Computed values

HSE06 on r2SCAN geometries run on amorphous In2O3, O atom (bonded to 3 In; 2.61 Å from the defect) at interstitial H (charge +1; as a hydroxyl; nearest metals In at 2.6 Å, In at 2.6 Å, In at 2.6 Å, In at 2.7 Å and In at 2.8 Å) (remark: such values missed their lab check; a learned potential made the glass) finished: quadrupole coupling C_Q of ¹⁷O = 4.07 MHz
LAK on r2SCAN geometries run on In-Ga-O in the amorphous phase (In:Ga at. ratio 1:5), Ga atom (with a share of the trapped electrons; neighbours O at 1.88, 1.92 and 1.97 Å; nearest metal In at 2.64 Å; 1.49 Å from the defect) at an O vacancy (charge 0; the missing O was bonded to 1 In and 2 Ga; nearest metals In at 1.4 Å, Ga at 1.5 Å, Ga at 2.5 Å, In at 3.4 Å and Ga at 3.6 Å) (remark: such values missed their lab check; a learned potential made the glass) finished: quadrupole coupling C_Q of ⁷¹Ga = -14.7 MHz, field-gradient asymmetry η = 0.38